Calculated properties

reaction Co(CH3N(CH2)CH2CH2N(CH3)CH3)* → Co* + CH3N(CH2)CH2CH2N(CH3)CH3* on Co/Si-terminated CoSi2(110)
functional: optB88-vdW//rev-vdW-DF2
remark: this method puts whole depositions too far uphill
energy change of the surface reaction, each species adsorbed on its own: -0.63 eV

reaction Ta(cyclo[CCHCHCHCH])(Cp)* → Ta(Cp)* + cyclo[CCHCHCHCH]* on N-terminated ε-TaN(10-11)
functional: rev-vdW-DF2
remark: this method puts whole depositions too far uphill; an adsorbate's ring lies on the surface, and has nearly left its metal
energy change of the surface reaction, each species adsorbed on its own: 0.24 eV

the reaction ZrHBr3* → ZrBr3* + H* on Al-terminated D023-ZrAl3(110)
functional: rev-vdW-DF2
remark: this method puts whole depositions too far uphill
energy change of the surface reaction, each species adsorbed on its own: 0.52 eV

SiI2OH* → SiIOH* + I* on the Si-terminated Mo5Si3(110) surface
functional: r2SCAN+rVV10//rev-vdW-DF2
remark: not checked against measurements
energy change of the surface reaction, each species adsorbed on its own: -0.91 eV

hydrogen-terminated silicon (110) with one Si-H bond per top-layer atom, etch step (*Si)(*SiH)SiBr2 + Br2(g) → (*Si)SiBr3 + *SiHBr (Br2 breaking the Si-Si chain bond; once the site has reacted with 1 HBr), in-plane cell area of 1.25 nm²
functional: HSE06-D3(BJ)//r2SCAN+rVV10
remark: not checked against measurements; a ligand bridges two atoms, which the equation doesn't show
ΔE (separated reactants → product): -0.24 eV

dissociation of adsorbed CHCHCCHCH2CHC into adsorbed CCHCH2CHCCHC and H on Pt(111)
functional: r2SCAN+rVV10//rev-vdW-DF2
remark: not checked against measurements
energy change of the surface reaction, each species adsorbed on its own: 0.07 eV

the reaction H2* → 2 H* on Rh(111) precovered with 7.9 NH per nm², 1.01 nm² cell
functional: rev-vdW-DF2
remark: not checked against measurements
energy change of the surface reaction, each species adsorbed on its own: -0.04 eV

amorphous silicon oxycarbide with 9% C and no H (modelled as Si42C10O64), reaction Si-O + CH3OH → Si-OCH3 + H-O of one molecule with one Si-O bond, at one 1.67 Å bond picked for a low transition state, with the attacked Si bonded to 4 O, and the leaving O to 2 Si at an angle of 133° to the bond
functional: PBE0-D3(BJ) on r2SCAN+rVV10 geometries
remark: the same calculation in r2SCAN+rVV10 missed its lab check on reaction energies; the glass is a bond-switching model
net reaction energy E_rxn (reference: molecule in vacuum and empty glass matrix, negative values favorable): -1.82 eV

hydrogenation of hfac* by HCOOH* to hfacH* and HCOO* on Ir(100), Hhfac: hexafluoroacetylacetone (enol), hfac: hexafluoroacetylacetonate
functional: rev-vdW-DF2
remark: not checked against measurements
energy change of the surface reaction, each species adsorbed on its own: -0.66 eV

vitreous HfSiO4, reaction Si-O + HCl → Si-Cl + H-O of one molecule with one Si-O bond, one bond chosen as representative, 1.62 Å long, coordination 4 O at the attacked Si and 2 Si at the leaving O, angle at that O 138°
functional: r2SCAN on r2SCAN+rVV10 geometries
remark: the same calculation in r2SCAN+rVV10 missed its lab check on reaction energies; a learned potential made the glass; other bonds change too; the search is unsure in glasses with a metal; the attacked bond doesn't fully break
net reaction energy E_rxn (reference: molecule in vacuum and empty glass matrix, negative values favorable): 1.80 eV

surface reaction Si3H8_ads → SiH3SiH2SiH2_ads + H_ads on NiSi(010) terminated by both Ni and Si atoms (axis convention b < a < c)
functional: rev-vdW-DF2
remark: not checked against measurements; an adsorbate has partly split
energy change of the surface reaction, each species adsorbed on its own: -1.00 eV

Ru(C2H5)Cl(CO)3* dissociation into RuCl(CO)3* and C2H5* on the Al/Ru-terminated RuAl(110) surface
functional: optB88-vdW//rev-vdW-DF2
remark: this method puts whole depositions too far uphill; a ligand is bound by another atom than usual
energy change of the surface reaction, each species adsorbed on its own: -0.06 eV

amorphous SiO2 structure of typical density obtained via bond-switching moves, reaction Si-O + HBr → Si-Br + H-O of one molecule with one Si-O bond, scissile bond of 1.63 Å chosen to give a low-energy product, attacked Si center 4-fold coordinated by O, departing O 2-fold by Si with a bond angle of 133°
functional: rev-vdW-DF2 on r2SCAN+rVV10 geometries
remark: the same calculation in r2SCAN+rVV10 missed its lab check on reaction energies; the glass is a bond-switching model
net reaction energy E_rxn (reference: molecule in vacuum and empty glass matrix, negative values favorable): 0.03 eV

bare (111)-oriented Cu2O substrate, etch step SOCl2(g) → Cl (on 1 Cu) + SOCl (on 3 Cu), with the surface's Cu-Cu and Cu-Cu formed, and Cu-Cu, Cu-Cu, Cu-Cu and Cu-Cu parted (SOCl2 breaking its S-Cl bond), in-plane cell area of 1.24 nm²
functional: RPBE//r2SCAN+rVV10
remark: not checked against measurements; the surface is metastable, as it has a lower form
ΔE (separated reactants → product): -0.81 eV

β-Si3N4(0001) with 6.0 NH2 and 6.0 NH per nm², etch step (*N)2(*NH)Si(SH) + HF(g) → (*N)2SiF(SH) + *NH2 (HF breaking the Si-N back bond (to *NH)), 1.50 nm² cell
functional: HSE06-D3(BJ)//r2SCAN+rVV10
remark: not checked against measurements; the path runs on past a lower adduct
ΔE (separated reactants → product): 1.43 eV

Ge(001) 2×1 surface without co-adsorbates, reaction SiH2Cl* → SiH2* + Cl* (decomposition of an adsorbed fragment; the group's Cl moves to a surface Ge atom that is three or more bonds from its site, and its Si atom bonds to a surface Ge atom that is two bonds from its site) at the two atoms of one dimer (Ge-SiH2Cl and Ge-Cl), surface supercell of 2.56 nm²
functional: rev-vdW-DF2//r2SCAN+rVV10
remark: not checked against measurements; the reference surface relaxed to a lower form
reaction energy for forming the product at the most favourable site found: 0.14 eV

H2* + F* → HF* + H* at the (110) facet of RhAl terminated by both Al and Rh, with 9.9 F per nm² already preadsorbed, A = 1.01 nm²
functional: rev-vdW-DF2
remark: not checked against measurements; the surface itself rearranges; it may split as it lands; the layer rearranges into a lower form than its reference; the layer has a lower arrangement that the search missed; the search may have missed a lower arrangement of the layer; may include a further rebuilding of the surface
energy change of the surface reaction, each species adsorbed on its own: 0.41 eV

the reaction Si2H6* → 2 SiH3* on Si-terminated tetragonal WSi2(112) precovered with 14.5 Si per nm², 1.24 nm² cell
functional: r2SCAN+rVV10//rev-vdW-DF2
remark: not checked against measurements; the surface itself rearranges; the layer rearranges into a lower form than its reference; an adsorbed state may be short-lived; the search may have missed a lower arrangement of the layer
energy change of the surface reaction, each species adsorbed on its own: -1.69 eV

the reaction CH2CHCH2* → CH2CCH2* + H* on Ni-terminated δ-Ni2Si(100) (axes b < a < c) precovered with 1.9 Cl per nm², 1.05 nm² cell
functional: optB88-vdW//rev-vdW-DF2
remark: not checked against measurements; the layer rearranges into a higher form than its reference, and a lower one may exist
energy change of the surface reaction, each species adsorbed on its own: 1.09 eV

splitting of Mo(acac)2 adsorbed on Mo(111) into surface-bound Mo(CH3C(O)CHC(CH2)O)(acac) and one H adatom, acac: acetylacetonate
functional: r2SCAN+rVV10//rev-vdW-DF2
remark: this method puts whole depositions too far uphill
energy change of the surface reaction, each species adsorbed on its own: -0.41 eV

CH3C(CH3)NH* dissociation to CH3C(CH2)NH* + H* on the HfN(100) surface exposing both Hf and N
functional: r2SCAN+rVV10//rev-vdW-DF2
remark: not checked against measurements
energy change of the surface reaction, each species adsorbed on its own: -0.50 eV

the reaction Cu(cod)* → Cu* + cod* on Al/Cu-terminated θ-CuAl2(101), cod: 1,5-cyclooctadiene
functional: r2SCAN+rVV10//rev-vdW-DF2
remark: this method puts whole depositions too far uphill
energy change of the surface reaction, each species adsorbed on its own: 0.14 eV

hydrogenated amorphous carbon (a-C:H) with 36% H (modelled as C96H54), reaction C=C + HCl → C(Cl)-CH of one molecule with one C=C bond, at one 1.32 Å bond picked as typical, with the attacked C bonded to 3 C, and the double bond's other C to 3 C at angles of 116° and 126° to the bond
functional: PBE0-D3(BJ) on r2SCAN+rVV10 geometries
remark: the same calculation in r2SCAN+rVV10 missed its lab check on reaction energies; the glass is a bond-switching model
net reaction energy E_rxn (reference: molecule in vacuum and empty glass matrix, negative values favorable): 1.54 eV

InP (110) surface, no adsorbates, etch step ClF3(g) → ClF2 (on 2 In) + F (on 1 P) (ClF3 breaking its Cl-F bond), cell area 1.47 nm²
functional: HSE06-D3(BJ)//r2SCAN+rVV10
remark: not checked against measurements
ΔE_rxn (separated reactants → product): -4.76 eV

vitreous GeSe, reaction Ge-Ge + CH3OH → Ge-OCH3 + H-Ge of one molecule with one Ge-Ge bond, one scissile bond of 2.55 Å chosen for a low-energy transition state, 1 Se and 3 Ge around the attacked Ge, 3 Se and 1 Ge around the leaving Ge at 110°, 110° and 127° to the scissile bond
functional: r2SCAN+rVV10
remark: this method missed its lab check on reaction energies; a learned potential made the glass; other bonds change too
net reaction energy E_rxn (reference: molecule in vacuum and empty glass matrix, negative values favorable): 0.86 eV

the reaction Ni(CH2CHCH2)2* → Ni(CH2CHCH2)* + CH2CHCH2* on Al-terminated NiAl(100)
functional: optB88-vdW//rev-vdW-DF2
remark: this method puts whole depositions too far uphill
energy change of the surface reaction, each species adsorbed on its own: -1.18 eV

NiCl2* + H* → NiCl* + HCl* at the Si-terminated (111) facet of NiSi2 with 7.8 H per nm² already preadsorbed, A = 1.15 nm²
functional: r2SCAN+rVV10//rev-vdW-DF2
remark: this method puts whole depositions too far uphill; the layer rearranges into a higher form than its reference, and a lower one may exist; it may split as it lands; an adsorbed state may be short-lived
energy change of the surface reaction, each species adsorbed on its own: 0.18 eV

reaction HfCpCl* → Hf(Cp)* + Cl* on Si-terminated HfSi(210) (axes b < c < a)
functional: rev-vdW-DF2
remark: this method puts whole depositions too far uphill
energy change of the surface reaction, each species adsorbed on its own: 0.94 eV

SiF2CH3(ads) → SiFCH3(ads) + F(ads) on tetragonal MoSi2(110) (Mo/Si termination)
functional: RPBE//rev-vdW-DF2
remark: not checked against measurements
energy change of the surface reaction, each species adsorbed on its own: 0.60 eV

otherwise bare InSb(110), reaction C2H5* → H* + C2H4(g) (β-hydride elimination; the group's β H atom goes to a surface Sb atom that is three or more bonds from its site) at two bonded surface atoms (In-C2H5 and bare Sb), surface supercell of 1.80 nm²
functional: r2SCAN+rVV10
remark: not checked against measurements; the initial surface has a lower form
reaction energy to the separated products: 1.59 eV
E_rxn to the isolated products, best site sampled: 1.26 eV
E_rxn, adsorbed final state, no desorption: 1.38 eV

splitting of CH3NC(CH3)NCH2* into CH3CNCH3* and CH2N* on the Ni2Al3(10-11) surface with aluminum as the outermost layer
functional: rev-vdW-DF2
remark: not checked against measurements
energy change of the surface reaction, each species adsorbed on its own: -0.29 eV

vitreous WO3, reaction W-O + HCl → W-Cl + H-O of one molecule with one W-O bond, minimum over the sampled bonds of this type
functional: r2SCAN on r2SCAN+rVV10 geometries
remark: the same calculation in r2SCAN+rVV10 missed its lab check on reaction energies; a learned potential made the glass; its cells are open ones, with large voids; the search is unsure in glasses with a metal
net reaction energy E_rxn (reference: molecule in vacuum and empty glass matrix, negative values favorable): -1.05 eV